bixbyite yttrium(III) oxide, Ni substitutional on Y, charge 0, spin 1/2, on the Y site with 6 O at a mean 2.28 Å, about Ci symmetry, nucleus: Ni with 4 O at 2.00 Å, part of the defect and with the most spin by r2SCAN on HSE06 geometries (remark: not checked against measurements) => nuclear quadrupole coupling constant e²qQ/h of ⁶¹Ni -17.9 MHz
anatase TiO2 (I41/amd), Ni on Ti's site, charge +1, spin 1/2, about Cs symmetry, nucleus: Ni with 6 O at 1.84 to 1.88 Å, part of the defect, 1.84 Å from the atom with the most spin by DD-PBE0 on HSE06 geometries (remark: not checked against measurements; a lower, rearranged state exists) => nuclear quadrupole coupling constant e²qQ/h of ⁶¹Ni -10.9 MHz